| Formula | Symmetry | System | Method | Remark | Result |
|---|---|---|---|---|---|
| 8-formula-unit anatase TiO₂ supercell with 1 Si substituted for Ti | - | (101) film at -2% biaxial strain, space group Cm, the ideal anatase cell's axes | DFT-PBEsol | the same calculation in PBEsol on the r2SCAN+rVV10 structure missed its lab check | ε∞ along a 6.24; bb component of the electronic dielectric tensor 6.46; optical permittivity ε∞ along c 5.96 |
| MgO | Fm-3m | vacancy of Mg next to a vacancy of Mg, in its lowest form at each charge | DD-r²SCAN | the pair may not be bound; the supercell may bias an open shell's anisotropy; not checked against measurements | lowest principal elastic dipole moment at charge -3 and EF = Ev (positive sign: defect expands the lattice) 9.5 eV; intermediate principal value of the elastic dipole tensor (positive = expansive) for charge state -3, Fermi level at the VBM 12.5 eV; maximum principal elastic dipole, charge -3, EF − E_VBM = 0 (positive for expansion) 13.5 eV |
| aqueous-phase [Co(C₃H₄N₂)(OH)(H₂O)₄]2+ | - | octahedral, singlet, ligand bound by 1 ring N, protonated at ring N; ligand, in any protonation state: pyrazole | ωB97M-V/SMD//B3LYP-D4 with no outer waters | - | Co partial atomic charge (IAO) 1.45 e; intrinsic atomic orbital charge on the pyrazole ligand 0.28 e; average IAO charge per water ligand 0.20 e; IAO partial charge of the OH ligand -0.52 e; intrinsic atomic orbital (IAO) charge of the most positive hydrogen 0.452 e |
| the reaction IrCl* → Ir* + Cl* on Ir(111) | - | - | r²SCAN+rVV10//rev-vdW-DF2 | the same calculation in rev-vdW-DF2 missed its lab check | transition-state energy relative to the adsorbed reactant 1.14 eV |
| parallel bilayer of SnS2 on GaS midway between AbbA BcA and AbbA CaB stacking | - | bottom-up stacking notation, uppercase anions, strained into a commensurate 1×1 cell | HSE06-D3(BJ) on r²SCAN+rVV10 geometries | not checked against measurements; sensitive to the layer spacing, which this method didn't relax | stacking energy ΔE referenced to AbbA BcA 20.91 meV per unit cell |
| reaction Rh(C2H4)2(Cp)* + O* → Rh(C2H4)2* + cyclo[CH(O)CHCHCHCH]* on Rh(111) | - | - | harmonic transition-state theory on RPBE//rev-vdW-DF2 | the barrier may be too low, as DFT didn't follow the whole path; only an estimate, as no saddle converged | lg(k_rev/s⁻¹) at 300 °C, site-normalised, unit coverages -1.6 |
| OH-terminated amorphous SiO₂ (4.1 OH nm⁻²) | - | reaction SiMe2(nBu)(NMe2) → SiC8H21N(H)* (in which the surface's O-H bond parts, with what it took from the surface in brackets; SiMe2(nBu)(NMe2) = butyl(dimethylamino)dimethylsilane), at a gas pressure of 10 Pa, in a 1.45 nm² simulation cell | transition-state theory on optB88-vdW//r²SCAN+rVV10 | r2SCAN+rVV10 missed its lab check on sticking probabilities; one patch of a glass that a learned potential made; the saddle may be that of another motion; the slab has a lower form | log10 of the rate constant from the adsorbed state in s⁻¹ at 250 °C 9.2 |
| HfO₂:Y (Pca2₁, 6.25% cation-site substitution, 1.56% of O sites vacant for charge balance) | - | Hf₃₀Y₂O₆₃ SQS (one configuration), (001) film, in-plane strain +3% biaxial, single domain, long axis labelled 1, polarization axis labelled 3 with its sense taken from the fluorite parent | DFT-PBEsol | not checked against measurements | elastic stiffness constant C11 119 GPa; elastic stiffness constant C22 320 GPa; elastic stiffness constant C33 314 GPa; elastic stiffness constant C23 89 GPa; elastic stiffness constant C13 31 GPa; elastic stiffness constant C12 16 GPa |
| amorphous Al2O3 with 7.2 F per nm² | - | reaction AlCl* + 2 F* → Al vacancy + AlF2Cl(g) at a top Al atom (originally bonded to 2 O and 2 F), 1.11 nm² cell | HSE06-D3(BJ)//r²SCAN+rVV10 | not checked against measurements; one patch of a glass that a learned potential made; the surface is metastable, as it has a lower form | E_des of the etch product 3.24 eV |
| wurtzite-type Ga₀.₇₅Sc₀.₂₅N with lutetium substituted on 16.7% of the cation sites | - | zero stress, one Ga₂₈Sc₁₂Lu₈N₄₈ special quasirandom structure (SQS) | DFT-PBEsol | not checked against measurements | kt^2 18.1 % |
| AlH2(MeCp) adsorbed on Al/Sc-terminated Al3Sc(111) | - | - | optB88-vdW//rev-vdW-DF2 | the same calculation in rev-vdW-DF2 missed its lab check; some starts fell apart, so it may be short-lived | adsorption energy E_ads (negative = bound) -1.81 eV; E_form (ref. Al(s), CH₄(g), H₂(g)) 5.12 eV |
| Ni2Al3 | P-3m1 | interstitial C, most stable site, C next to 1 Ni and 4 Al, C taken from diamond | DFT-r2SCAN | not checked against measurements | energy of solution ΔE_sol (ZPE not included) 2.90 eV |
| an isolated pair of neutral B and Hg atoms | - | lowest electronic state found, classical scattering by the repulsive part of the potential, B striking Hg at rest, by laboratory energy | scalar-relativistic r²SCAN | not checked against measurements | −(1/N)(dE/dx)_n at E = 105 eV 28.0 eV Å²; −(1/N)(dE/dx)_n at E = 316 eV 49.1 eV Å²; −(1/N)(dE/dx)_n at E = 1054 eV 79.0 eV Å²; −(1/N)(dE/dx)_n at E = 3162 eV 107 eV Å² |
| system of two uncharged Ga atoms in free space | - | lowest-energy electronic solution found, head-on encounter, energy as ECM | scalar-relativistic LDA | not checked against measurements | distance of closest approach at 1 eV 1.772 angstrom; distance of closest approach at 3 eV 1.667 angstrom; distance of closest approach at 10 eV 1.474 angstrom; distance of closest approach at 30 eV 1.249 angstrom; distance of closest approach at 100 eV 1.001 angstrom; distance of closest approach at 300 eV 0.792 angstrom |
| Nb-for-W substitution in a freestanding monolayer of WSi₂N₄ | - | - | rev-vdW-DF2 | a carrier spreads over the cell; such values missed their lab check | E(0/−1) - E_VBM 0.44 eV; E_CBM - E(0/−1) 1.64 eV; (0/-1) charge transition level relative to the vacuum level -4.91 eV |
| beta-Si₃N₄ | - | iron substituting for silicon, q = -1, S = 5/2, n_def = 1×10²⁰ cm⁻³, without phonon–carrier scattering, orientational average | r²SCAN + T-matrix and Boltzmann transport | this method missed its lab check on dopants that give free carriers; the defect's scattering is probably a little low; leaves out scattering by the defect's spin or reorientation; this method makes the pure crystal's conductivity far too high; a defect's relative effect may be much too large | relative reduction in κph (300 K) 54 % |
| diamond cubic Si | Fd-3m | Mn on Si's site, charge -1, spin 2, about Cs symmetry, nucleus: Si with 4 Si at 2.33 to 2.36 Å, 3.89 Å from the atom with the most spin, mean of 2 alike | DFT-HSE06 | may be spin-contaminated; the isotropic part lacks core polarization | isotropic hyperfine constant a(²⁹Si) -5.32 MHz; anisotropic ²⁹Si hyperfine constant b (A∥ = a + 2b) -0.54 MHz |
| clean copper (111) surface | - | reaction SiMe3(NMe2) → C5H14NSi* + H* (by C-H scission; SiMe3(NMe2) = (dimethylamino)trimethylsilane), at a gas pressure of 10 Pa, in a 0.88 nm² simulation cell | transition-state theory on r²SCAN+rVV10 | this method missed its lab check on sticking probabilities | Arrhenius activation energy of the surface reaction starting from the adsorbed state at 250 °C 0.84 eV; base-10 logarithm of the Arrhenius A factor for reaction from the adsorbed precursor state in s⁻¹ at 250 °C 13.2; log10 of the rate constant from the adsorbed state in s⁻¹ at 250 °C 5.1; log10(k_rev/s⁻¹) at 250 °C 8.7; base-10 logarithm of the reactive sticking coefficient, 250 °C -4.6 |
| elementary step CCHCHCHO* + * → CCHCCHO* + H* on Mo(321) | - | - | harmonic transition-state theory on r²SCAN+rVV10//rev-vdW-DF2 | the same calculation in rev-vdW-DF2 missed its lab check on barriers | base-10 logarithm of the forward reaction rate constant in s⁻¹ at 200 °C 7.8; base-10 logarithm of the forward reaction rate constant in s⁻¹ at 300 °C 8.8; base-10 logarithm of the forward reaction rate constant in s⁻¹ at 400 °C 9.5; lg(k_rev/s⁻¹) at 300 °C, site-normalised, unit coverages 3.8 |
| non-crystalline InGaZnO₄ | - | O atom (of a hydroxyl; neighbours Ga at 1.95 Å (which has 4 O), In at 2.31 Å (5 O), In at 2.37 Å (5 O); H at 0.983 Å; 0.98 Å from the defect) at interstitial H (charge +1; as a hydroxyl; nearest metals Ga at 2.4 Å, Ga at 2.6 Å, In at 2.7 Å, In at 2.8 Å and In at 2.8 Å), 1 eV smearing, energy calibration from the experimental ZnO peak position | LAK with a full core hole on r²SCAN geometries | not checked against measurements; a learned potential made the glass | σ_peak (O K-edge absorption, 1st of 2 peaks) 1.32 Mb; O K-edge XANES peak height (absolute cross section, 2nd of 2 peaks) 0.40 Mb |
| CaCu5-type Cu₅La | - | - | PBEsol + Boltzmann transport | the same calculation in r2SCAN missed its lab check; the phonons aren't converged | a-axis phonon-limited resistivity at 673 K 70.0 uOhm cm; phonon-limited electrical resistivity along c at 673 K 32.5 uOhm cm; phonon-limited electrical resistivity at 673 K, averaged over directions 50.6 uOhm cm |
| gas-phase reaction WO2Br2 + H2 → WO2HBr + HBr | - | - | PBE0-D3(BJ) | not checked against measurements | ΔH_rxn at 298 K 121.0 kJ mol⁻¹; ΔS_rxn at 298 K and 1 bar 36 J/(mol K) |
| gaseous BCl2(NMe3) | - | name: dichloro(trimethylamine)boron | ωB97X-D3(BJ) | - | B–Cl distance (center to ligand) 1.816 angstrom; interatomic distance d(B-N) 1.620 angstrom; Cl–B–Cl angle 114 degrees; Cl–B–N angle 111 degrees |
| Al₃Os₂ | I4/mmm, tetragonal | interstitial aluminum | RPBE | the same calculation in r2SCAN missed its lab check on diffusion in compounds; uses lower magnetic states in which it wasn't relaxed | migration barrier in the basal plane 0.01 eV; basal-plane diffusion activation energy Q, E_f + Em, stoichiometric composition at 300 °C 4.81 eV |
| substitutional Be on the W site in amorphous WN | - | averaged over sites | RPBE on r²SCAN geometries | not checked against measurements; a learned potential made the glass; some hops differ from the host atom's; only 2 sites gave a value; sites were chosen for an easy hop of the host's atom | Eb(solute–V_W), neighbouring pair, positive for attraction 0.29 eV |
| adsorbed Pt monomer on clean θ-TaN(0001) (Ta-terminated) | - | - | transition-state theory on rev-vdW-DF2 | the same calculation in r2SCAN+rVV10 missed its lab check on barriers | rate constant k_hop(25 °C) per path, easiest direction 960 s⁻¹; rate constant k_hop(100 °C) per path, easiest direction 72000 s⁻¹; rate constant k_hop(250 °C) per path, easiest direction 9.9e+06 s⁻¹; rate constant k_hop(400 °C) per path, easiest direction 1.5e+08 s⁻¹ |
| clean 2×1 surface of pseudomorphic Si₀.₅Ge₀.₅(001) with the Si in-plane lattice parameter (in-plane strain −2.0%) | - | reaction GeH4(g) → GeH3* + H* (dissociative adsorption) at the two atoms of one dimer (bare Si and bare Si), 2.36 nm² surface cell | rev-vdW-DF2//r²SCAN+rVV10 | r2SCAN+rVV10 missed its lab check on barriers; one random arrangement of the alloy | activation barrier relative to the adsorbed state 0.56 eV; energy of the transition state above the separated reactants 0.09 eV; barrier for the reverse reaction 2.13 eV; overall kinetic barrier (largest cumulative energy climb between any state and a later one) 0.56 eV |
| TiO₂(110) (rutile, clean surface) | - | surface Ti atom (bonded to 6 O; 1.1 Å below the surface's top heavy atom; one of 6 alike) | r²SCAN on r²SCAN+rVV10 geometries | - | Q_Bader of Ti (ground state) 2.29 e; Ti Bader charge (core-hole state, incl. hole charge) 2.10 e |
| wurtzite GaN | P6₃mc, hexagonal | antisite gallium on the nitrogen sublattice, charge -1, spin 1/2, about Cs symmetry, nucleus: Ga with 3 N at 1.94 to 1.99 Å and 1 Ga at 2.22 Å, 2.22 Å from the atom with the most spin, mean of 2 alike | PBEsol on HSE06 geometries | the isotropic part lacks core polarization | isotropic hf interaction constant a of ⁶⁹Ga 190 MHz; dipolar hyperfine coupling T(⁶⁹Ga) (A∥ = A_iso + 2T) 21.6 MHz |
| oxygen interstitial near the heterointerface of an amorphous Al₂O₃ film on amorphous InGaZnO₄ | - | distance to interface 1 = 1.5 Å, in a-InGaZnO₄, CN(O) = 1 at q = +2, CN(Al) = 1 and CN(Ga) = 1 at q = -2 | DFT-HSE06 | one site in one model; its depth differs with its charge; this method missed its lab check | isotropic hyperfine coupling constant A_iso of the 17O nucleus with the most spin density, charge state -1 -123.5 MHz |
| isolated Mn⁰–As⁰ atom pair | - | lowest-energy electronic solution found, head-on encounter, energy as ECM | scalar-relativistic ωB97M-V | not checked against measurements | distance of closest approach at 1 eV 1.850 angstrom; distance of closest approach at 3 eV 1.714 angstrom; distance of closest approach at 10 eV 1.502 angstrom; distance of closest approach at 30 eV 1.275 angstrom; distance of closest approach at 100 eV 1.010 angstrom; distance of closest approach at 300 eV 0.780 angstrom |
| gas-phase ion-pair formation e⁻ + InMeF → InMe⁺ + F⁻ + e⁻ | - | - | ωB97M-V//ωB97X-D3(BJ) | not checked against measurements | 0 K thermochemical threshold energy 7.71 eV |